Simulation summary

At the r²SCAN ΔSCF on r²SCAN+rVV10 geometries level, a C atom (bonded to 2 O) of intact adsorbed CO2 on fluorinated monoclinic HfO2(001), with 7.6 bridging F per nm² (coverage 0.95 per nm²) (remark: its lab check passed, but had no case like this; one of several forms of this termination; the surface is metastable, as it has a lower form; less sure, as electrons probably drifted into a level that the hole pulls down) shows a core-level C 1s binding energy (from the vacuum level of the adsorbate-free surface, calibrated to one measured line) of 297.19 eV. At the hybrid DFT (HSE06) level, an N vacancy near the interface of amorphous Al2O3 on amorphous Si3N4 (1.8 Å into the amorphous Si3N4 from interface 2, at a site bonded to 3 Si) (remark: one site in one model; the glass itself may hold the carrier; this method missed its lab check; includes rebonding) shows a mass-weighted displacement ΔQ between the charge states (+3/+1) of 6.7 amu^½ Å. At the RPBE//r²SCAN+rVV10 level, the removal of one surface atom as Au(g) on Au(100) + 5.9 H/nm² (adsorbed on the bare surface) (in-plane supercell area: 1.34 nm2) (remark: not checked against measurements; an upper bound) shows a removal energy (at the easiest site found, with any ligands taken from the surface) of 2.89 eV. According to DFT (r2SCAN), Zn on Ga's site next to interstitial F in wurtzite GaN in P63mc (charge -1, Cs symmetry, local vibrational mode: the 6th highest of 6, mainly a stretch of Zn-F, in a phonon gap) has a share of the mode's kinetic energy (on the defect's F) of 0.59, a share of the mode's kinetic energy (on an N 2.48 Å from the defect's F, the higher in share of 2 such) of 0.08, a share of the mode's kinetic energy (on an N 2.48 Å from the defect's F, the lower in share of 2 such) of 0.08, a share of the mode's kinetic energy (on a Zn 1.97 Å from the defect's F) of 0.07 and an angle of the motion from the c axis (for the defect's F) of 43 degrees.